| Formula | Space group | System | Functional | Remark | Result |
|---|---|---|---|---|---|
| RuAl | Pm-3m | under a constant hydrostatic pressure of 8 GPa, in shear on (110) along [001], other stresses relaxed, stress and strain counted from the hydrostatic state | r²SCAN | not checked against measurements; run without spin, though a magnetic state lies lower at the highest stress; in r2SCAN an instability sets in before the peak | theoretical shear strength at the first true-stress peak 21.3 GPa; engineering shear strain at peak shear stress 24.5 % |
| gaseous CoCl2(NH3)⁺ | - | quintet, cation of: amminedichlorocobalt | ωB97X-D3(BJ) | - | cobalt–chlorine distance (centre to ligand) 2.043 Å; Co–N distance 2.043 Å; angle subtended at Co by two Cl atoms 132 °; Cl-Co-N bond angle 113 ° |
| vacuum-separated ZrO₂ (011) slab containing 8 cation planes and constructed from the non-centrosymmetric orthorhombic structure (space group Pca2_1) | - | polar axis c, with 1 × (O added as a peroxide) on each face per 38 Å² cell, faces named by its polarization as cut | r²SCAN+rVV10 | not checked against measurements; the film left that phase as it relaxed, and what it became depends on the search | distance between cation planes 7 and 8, counting from the positively polarised side 1.158 Å |
| adsorbed CH₂NH on Rh(111) | - | - | detailed balance with unit sticking on r²SCAN+rVV10//rev-vdW-DF2 | the same calculation in rev-vdW-DF2 missed its lab check on binding energies; the slab's lower magnetic state isn't used | log10 of the desorption rate constant in s⁻¹ at 200 °C -2.4; log10 of the desorption rate constant in s⁻¹ at 300 °C 1.1; log10 of the desorption rate constant in s⁻¹ at 400 °C 3.5 |
| α-germanium | - | point defect As_Ge, charge +1, no free-carrier scattering, 1e20 defects/cm³ | r²SCAN + T-matrix and Boltzmann transport | this method missed its lab check on dopants that give free carriers | lattice contribution to the thermal conductivity at 200 K 90.0 W/mK; lattice contribution to the thermal conductivity at 400 K 42.6 W/mK; lattice contribution to the thermal conductivity at 600 K 27.4 W/mK |
| a free-standing (011) film of 8 cation layers cut from monoclinic (P21/c) Hf0.5Zr0.5O2 | - | Hf and Zr in alternate planes, with 1 H2O taken up on each face per 38 Å² cell | r²SCAN on r²SCAN+rVV10 geometries | the same calculation in r2SCAN+rVV10 missed its lab check | surface energy (mean of both faces, relative to the crystal and free H2O at 0 K) 0.7 J/m^2; adsorption energy per H₂O relative to the bare film (negative if favorable) -2.233 eV |
| bare Mo(110) surface | - | reaction Si(OH)(OtBu)3 → Si(OH)(OtBu)2* + OtBu* (Si(OH)(OtBu)3 = tris(tert-butoxy)(hydroxy)silane), 1.12 nm² cell | optB88-vdW//r²SCAN+rVV10 | r2SCAN+rVV10 missed its lab check on barriers; crowded by its periodic images | transition-state energy relative to the separated reactants -1.51 eV |
| fluorine-passivated α-Al₂O₃(0001) with 15.3 fluorine atoms per nm² | - | ligand transfer F* + AlCl(CH3)2 → Cl* + AlF(CH3)2, which hands Cl to a top Al atom (originally bonded to 3 O and 3 F; already with 1 Cl in place of as many F), 1.37 nm² cell | RPBE//r²SCAN+rVV10 | not checked against measurements; a surface atom is also pulled from its site; the product has a lower form | energy of reaction between the separated reactants and the separated products 1.15 eV; product desorption energy 0.48 eV |
| interfacial O in the Rh(111)/Si₃N₄(0001) coincidence interface (beta polymorph of Si₃N₄) | - | substituting on the most open Rh site, one solute atom per 1.56 nm², matched at 25:3 surface cells, rotated by 30°, Si3N4 strained by 2% and 2% | r²SCAN | not checked against measurements; an idealized interface, with no sites tried inside the Si3N4; the solute relaxes over 1 Å off that site | segregation energy relative to an interstitial site in bulk Rh (negative = favorable segregation) -1.60 eV |
| α-quartz SiO2(0001) with 9.7 geminal silanols per nm² | - | etch step (*O)SiF3 + CHF3(g) → *OCHF2 + SiF4(g) (CHF3 breaking the last Si-O back bond; once the site has reacted with 1 HF), 1.44 nm² cell | r²SCAN+rVV10 | - | change in perpendicular dipole moment per cell from the starting surface to the end of the step (positive towards the vacuum, any evolved gas removed) 0.12 e Å |
| ZnEt2 adsorbed on bare hexagonal La2O3(0001) | - | coverage 0.83 per nm², intact | ωB97M-V//r²SCAN+rVV10 | not checked against measurements | adsorption energy E_ads (negative = exothermic) -1.15 eV |
| α-gallium nitride | - | point defect Fᵢ, charge -1 | r²SCAN | - | shortest F–Ga distance around F (×3) 1.98 Å; F–Ga bond-stretching force constant (3 nearest Ga neighbours) 4.5 eV/Å²; shortest F–N distance around F (×3) 2.31 Å; F–N bond-stretching force constant (3 nearest N neighbours) 7.0 eV/Å²; interatomic distance r between F and its 4th–6th closest N atoms 2.43 Å; radial spring constant between fluorine and the 4th to 6th closest nitrogen atoms 5.2 eV/Å² |
| interstitial O in amorphous InGaZnO4 | - | at a site where it rests at charge 0 as a peroxide ion, with O bonded to Ga at 1.88 Å, Zn at 2.07 Å, and O bonded to Zn at 2.00 Å, Zn at 2.22 Å | HISS | a learned potential made the glass; not checked against measurements, and a related check on crystals missed; a single hole may be bound too weakly; one site in one model | (−/0) level's depth below the conduction band minimum 1.02 eV; (−/0) level relative to the valence band maximum 2.47 eV |
| Si | Fd-3m | ordered alloy with C on 1 of 16 Si sites, neutral Si15C cell of symmetry F-43m, in tension along [111], other stresses relaxed | r²SCAN | the structure may change to another form before the highest stress | relative change in volume ΔV/V0 under 10.6% tensile strain 7.6 %; relative change in volume ΔV/V0 under 11.2% tensile strain 8.1 %; relative change in volume ΔV/V0 under 12.5% tensile strain 9.0 %; relative change in volume ΔV/V0 under 15% tensile strain 11.3 %; relative change in volume ΔV/V0 under 17.5% tensile strain 13.6 %; relative change in volume ΔV/V0 under 18.8% tensile strain 14.8 % |
| neutral Ne atom interacting with a neutral Ta atom in vacuum | - | lowest electronic state found, relative to the separate atoms | scalar-relativistic CCSD(T) | not checked against measurements; lacks spin-orbit coupling, which matters here | V(r = 0.8 Å) 192.8 eV; V(r = 0.9 Å) 119.2 eV; V(r = 1 Å) 76.18 eV; V(r = 1.1 Å) 49.38 eV; V(r = 1.2 Å) 32.16 eV; V(r = 1.3 Å) 21.07 eV |
| tetragonal (P42/nmc) Hf0.5Zr0.5O2 with Ti on 6.25% of the cation sites | - | clamped to the polar phase's (111) plane at +2% biaxial strain, in its own lowest orientation, one quasi-random Hf15Zr15Ti2O64 cell | r²SCAN+rVV10 | the tetragonal cell is distorted, and is tetragonal only on average | Born effective charge Z* of Ti (average) 5.23 e; Born effective charge Z* of Hf (average) 5.28 e; Born effective charge Z* of Zr (average) 5.37 e; Born effective charge Z* of O (average) -2.66 e |